[r2SCAN meta-GGA] β-salt of tartar (C2/c): shortest distance between potassium and a neighbouring atom = 2.632 Å